Simulation summary

According to harmonic transition-state theory on rev-vdW-DF2, the reaction Rh(hfac)(CO)2* → Rh(CO)2* + hfac* on Rh(211) precovered with 5.6 O per nm² (1.78 nm² cell, hfac: hexafluoroacetylacetonate) (remark: this method missed its lab check on clean surfaces' barriers; may be too fast, as any rise to the separated fragments isn't counted; DFT didn't follow the whole path) has a log10(k_f/s⁻¹) at 200 °C of 4.4, a log10(k_f/s⁻¹) at 300 °C of 5.9, a log10(k_f/s⁻¹) at 400 °C of 7.0 and a log10(s_r) at 300 °C, with s_r the reactive sticking coefficient without blocking by the layer of 0.0. According to harmonic transition-state theory on r2SCAN+rVV10//rev-vdW-DF2, the reaction Ni(CH2CHCH2)2* → Ni(CH2CHCH2)* + CH2CHCH2* on Ni/Si-terminated NiSi(111) precovered with 5.2 CH3 per nm² (1.16 nm² cell) (remark: the same calculation in rev-vdW-DF2 missed its lab check on clean surfaces' barriers; the saddle has no imaginary mode on a rigid slab; the surface itself rearranges; the layer rearranges into a higher form than its reference, and a lower one may exist; getting through the layer probably has a higher barrier; the saddle is mainly another motion than the bond's breaking; may be too fast, as any rise to the separated fragments isn't counted) has a log10(k_f/s⁻¹) at 200 °C of 7.1, a log10(k_f/s⁻¹) at 300 °C of 7.4, a log10(k_f/s⁻¹) at 400 °C of 7.7 and a log10(s_r) at 300 °C, with s_r the reactive sticking coefficient without blocking by the layer of -4.6. According to harmonic transition-state theory on optB88-vdW//rev-vdW-DF2, the reaction IrCp(CO)2* + O* → Ir(CO)2* + cyclo[CH(O)CHCHCHCH]* on Ir(100) (remark: the same calculation in rev-vdW-DF2 missed its lab check on barriers; an adsorbate's ring lies on the surface, and has nearly left its metal; a much lower path may exist) has a log10 k_fwd (s⁻¹ per site, unit coverages) at 200 °C of -1.8, a log10 k_fwd (s⁻¹ per site, unit coverages) at 300 °C of 0.9 and a log10 k_fwd (s⁻¹ per site, unit coverages) at 400 °C of 2.9. At the harmonic transition-state theory on optB88-vdW//rev-vdW-DF2 level, splitting of chemisorbed CH2CHCHCH into adsorbed CHCHCHCH and a hydrogen adatom on Al-terminated Ni2Al3(10-11) (remark: the same calculation in rev-vdW-DF2 missed its lab check on barriers) shows a log10(k_f/s⁻¹) at 200 °C of 0.7, a log10(k_f/s⁻¹) at 300 °C of 3.0, a log10(k_f/s⁻¹) at 400 °C of 4.6 and a log10 of the site-normalized backward rate constant in s⁻¹ at unit coverages, 300 °C of 3.8. At the harmonic transition-state theory on optB88-vdW//rev-vdW-DF2 level, the decomposition of SiH2Cl2* to SiH2Cl* + Cl* over silicon-terminated TaSi2(10-12) with preadsorbed iodine (6.5 atoms/nm²) (1.53 nm² cell) (remark: the same calculation in rev-vdW-DF2 missed its lab check on clean surfaces' barriers; the surface itself rearranges; an adsorbed state may be short-lived; it may split as it lands; the layer rearranges into a higher form than its reference, and a lower one may exist; the search may have missed a lower arrangement of the layer) shows a log10(k_f/s⁻¹) at 200 °C of -10.8, a log10(k_f/s⁻¹) at 300 °C of -7.0 and a log10(k_f/s⁻¹) at 400 °C of -4.3. According to harmonic transition-state theory on RPBE//rev-vdW-DF2, dissociation of adsorbed Al(CH3CH(CH2)CH3)2(Cp) into Al(CH3CH(CH2)CH3)2 and Cp, both adsorbed, on Al-terminated NiAl(100) (remark: a bond is so stretched that an adsorbate may be little more than its pieces; an adsorbate's ring lies on the surface, and has nearly left its metal; the barrier may be far too high, as the path may not begin at the reactant's lowest pose; the path may not begin at the reactant's pose) has a log10(k_f/s⁻¹) at 200 °C of 2.4, a log10(k_f/s⁻¹) at 300 °C of 4.2 and a log10(k_f/s⁻¹) at 400 °C of 5.6. According to harmonic transition-state theory on optB88-vdW//rev-vdW-DF2, N2H4* → NH2NH* + H* on Ru(0001) precovered with 1.3 hfac nm⁻² (1.59 nm² cell, hfac: hexafluoroacetylacetonate) (remark: the same calculation in rev-vdW-DF2 missed its lab check on clean surfaces' barriers) has a log10(k_f/s⁻¹) at 200 °C of 3.0, a log10(k_f/s⁻¹) at 300 °C of 4.8, a log10(k_f/s⁻¹) at 400 °C of 6.2 and a log10 of the site-normalized backward rate constant in s⁻¹ at unit coverages, 300 °C of 0.6. At the harmonic transition-state theory on optB88-vdW//rev-vdW-DF2 level, CHCHCHCHCCHCH* dissociating to CHCHCCHCCHCH* + H* on Al/Cu-terminated η2-CuAl(001) (b < c < a) (remark: the same calculation in rev-vdW-DF2 missed its lab check on barriers) shows a log10(k_f/s⁻¹) at 200 °C of 4.3, a log10(k_f/s⁻¹) at 300 °C of 5.9, a log10(k_f/s⁻¹) at 400 °C of 7.1 and a log10 of the site-normalized backward rate constant in s⁻¹ at unit coverages, 300 °C of 3.3. At the harmonic transition-state theory on RPBE//rev-vdW-DF2 level, the reaction MoO2(acac)2* → MoO2(acac)* + acac* on Mo(110) precovered with 9.1 NH per nm² (1.75 nm² cell, acac: acetylacetonate) (remark: the layer rearranges into a higher form than its reference, and a lower one may exist; the layer has a lower arrangement that the search missed; the barrier may be too high, as the path starts above the reactants' lowest state; only an estimate, as no saddle converged; may be too fast, as any rise to the separated fragments isn't counted) shows a log10(k_f/s⁻¹) at 200 °C of -7.9, a log10(k_f/s⁻¹) at 300 °C of -4.0 and a log10(k_f/s⁻¹) at 400 °C of -1.3. At the harmonic transition-state theory on r2SCAN+rVV10//rev-vdW-DF2 level, the reaction Co(acac)* → Co(CH3C(O)CC(CH3)O)* + H* on Co/Si-terminated CoSi2(110) (acac: acetylacetonate) (remark: the same calculation in rev-vdW-DF2 missed its lab check on barriers; the surface itself rearranges; DFT didn't follow the whole path) shows a log10(k_f/s⁻¹) at 200 °C of 5.8, a log10(k_f/s⁻¹) at 300 °C of 7.1, a log10(k_f/s⁻¹) at 400 °C of 8.0 and a log10 of the site-normalized backward rate constant in s⁻¹ at unit coverages, 300 °C of 4.9. At the harmonic transition-state theory on r2SCAN+rVV10//rev-vdW-DF2 level, the reaction Cu(P(CH3)3)(acac)* → Cu(P(CH3)3)* + acac* on Al-terminated θ-CuAl2(001) precovered with 16.4 H per nm² (1.83 nm² cell, acac: acetylacetonate) (remark: the same calculation in rev-vdW-DF2 missed its lab check on clean surfaces' barriers; the surface itself rearranges; a bond is so stretched that an adsorbate may be little more than its pieces; the layer rearranges into a higher form than its reference, and a lower one may exist; an adsorbed state may be short-lived; it may split as it lands; may include a further rebuilding of the surface; may be too fast, as any rise to the separated fragments isn't counted; further bonds break past the saddle) shows a log10(k_f/s⁻¹) at 200 °C of 11.9, a log10(k_f/s⁻¹) at 300 °C of 12.1 and a log10(k_f/s⁻¹) at 400 °C of 12.3. At the harmonic transition-state theory on RPBE//rev-vdW-DF2 level, dissociation of adsorbed Al(CH3O) into adsorbed Al and adsorbed CH3O on Al-terminated Al3Ta(110) shows a log10(k_f/s⁻¹) at 200 °C of 11.6, a log10(k_f/s⁻¹) at 300 °C of 11.8, a log10(k_f/s⁻¹) at 400 °C of 12.0 and a log10 of the site-normalized backward rate constant in s⁻¹ at unit coverages, 300 °C of 8.3. At the harmonic transition-state theory on r2SCAN+rVV10//rev-vdW-DF2 level, the reaction MoBr4* + H* → MoBr3* + HBr* on Si-terminated tetragonal MoSi2(112) precovered with 7.3 H per nm² (1.24 nm² cell) (remark: the same calculation in rev-vdW-DF2 missed its lab check on clean surfaces' barriers; the surface itself rearranges; the layer rearranges into a higher form than its reference, and a lower one may exist; only an estimate, as no saddle converged; may be too fast, as any rise to the separated fragments isn't counted) shows a log10 k_fwd (s⁻¹ per site, unit coverages) at 200 °C of -8.7, a log10 k_fwd (s⁻¹ per site, unit coverages) at 300 °C of -4.7 and a log10 k_fwd (s⁻¹ per site, unit coverages) at 400 °C of -1.9. At the harmonic transition-state theory on r2SCAN+rVV10//rev-vdW-DF2 level, CHCHCHCHCHC(ads) → CHCCHCHCHC(ads) + H(ads) on the Pt(111) surface (remark: the same calculation in rev-vdW-DF2 missed its lab check on barriers) shows a log10(k_f/s⁻¹) at 200 °C of 3.7, a log10(k_f/s⁻¹) at 300 °C of 5.5, a log10(k_f/s⁻¹) at 400 °C of 6.9 and a log10 of the site-normalized backward rate constant in s⁻¹ at unit coverages, 300 °C of 3.1. According to harmonic transition-state theory on optB88-vdW//rev-vdW-DF2, dissociative loss of F from Al(N(CH3)2)3F* to Al(N(CH3)2)3* + F* on Al-terminated ZrAl3(110) of D0₂₃ type (remark: the same calculation in rev-vdW-DF2 missed its lab check on barriers) has a log10(k_f/s⁻¹) at 200 °C of 8.5, a log10(k_f/s⁻¹) at 300 °C of 9.4, a log10(k_f/s⁻¹) at 400 °C of 10.1 and a log10 of the site-normalized backward rate constant in s⁻¹ at unit coverages, 300 °C of 6.8. At the harmonic transition-state theory on rev-vdW-DF2 level, the reaction Ti(N(CH3)2)2Cl2* → Ti(N(CH3)2)Cl2* + N(CH3)2* on Si-terminated C49-TiSi2(021) (axes a < c < b) (remark: this method missed its lab check on barriers) shows a log10(k_f/s⁻¹) at 200 °C of 8.3, a log10(k_f/s⁻¹) at 300 °C of 9.1, a log10(k_f/s⁻¹) at 400 °C of 9.7, a log10 of the site-normalized backward rate constant in s⁻¹ at unit coverages, 300 °C of 5.4 and a log10 of the fraction of gas-phase collisions with the surface that lead to reaction at 300 °C of 0.0.